Computed values

[HSE12s] Co7Pd2Ni5 (space group P3m1), Al substituting for Co (site 6 of 7), 14.3% Al (remark: doubtful: the run may have ended in a false, metastable or unconverged electronic or spin state): mean density of states in a window of roughly ±0.4 eV centred on EF = 0.313 states/eV per atom, degree of spin polarisation around EF = -25.56 %, total magnetization of the cell = 17.44 Bohr magnetons, maximum spin magnetic moment on a single atom = 2.308 Bohr magnetons
[DFT (PBEsol)] Nb4W2Mo3 (space group P-3m1) (remark: doubtful: the average over energy may be far from the value at the Fermi level itself, and can even change the other way): mean density of states in a window of roughly ±0.4 eV centred on EF = 0.561 states/eV per atom
[DFT (LDA)] NbWV2O8 (space group Cm), N substituting for O (site 4 of 8), 1 in 24: mean density of states in a window of roughly ±0.4 eV centred on EF = 0.444 states/eV per atom, degree of spin polarisation around EF = 62.58 %, total magnetization of the cell = 12.48 Bohr magnetons, maximum spin magnetic moment on a single atom = 1.831 Bohr magnetons
[DFT (PBEsol)] Zr6AlTe2 (space group P31m), neutral Al interstitial, 27-atom cell: mean density of states in a window of roughly ±0.4 eV centred on EF = 0.700 states/eV per atom
[DFT (PBEsol)] Y3Sb2S (space group P-3m1): mean density of states in a window of roughly ±0.4 eV centred on EF = 0.302 states/eV per atom
[DFT (r2SCAN)] MoSn₂ (space group I4/mcm, tetragonal), neutral Mo_Sn, 24-atom supercell: mean density of states in a window of roughly ±0.4 eV centred on EF = 0.539 states/eV per atom
[hybrid DFT (HSE06)] Zr₂V₃Cr (space group R-3m, rhombohedral), Nb_V, 1/12 substitution: mean density of states in a window of roughly ±0.4 eV centred on EF = 0.804 states/eV per atom
[DFT (PBEsol)] Sc₄Ag₂ZnAl (space group R-3m, rhombohedral), neutral Al_Sc (8-fold site), 32-atom supercell: mean density of states in a window of roughly ±0.4 eV centred on EF = 0.893 states/eV per atom
[r²SCAN+SOC] SrPt₂CuSi₂ (space group P-3m1, trigonal), Ge_Si, 1/8 substitution: mean density of states in a window of roughly ±0.4 eV centred on EF = 0.328 states/eV per atom
[hybrid DFT (HSE06)] VCrPd₁₄ (space group P4/mmm, tetragonal), neutral v_Pd (site 3 of 5), 32-atom supercell: mean density of states in a window of roughly ±0.4 eV centred on EF = 0.606 states/eV per atom, degree of spin polarisation around EF = 47.52 %, maximum spin magnetic moment on a single atom = 3.672 Bohr magnetons
[DFT (PBEsol)] Ag₂In (space group P-62m, hexagonal), Cd_In (site 1 of 2), 16.7% Cd doping (remark: doubtful: the k-mesh, or the interpolation on it, may be too coarse): mean density of states in a window of roughly ±0.4 eV centred on EF = 0.220 states/eV per atom
[r²SCAN+SOC] Mg₃Y₃IrPt₂ (space group P31m, trigonal), neutral V_Pt, 27-atom supercell: mean density of states in a window of roughly ±0.4 eV centred on EF = 0.647 states/eV per atom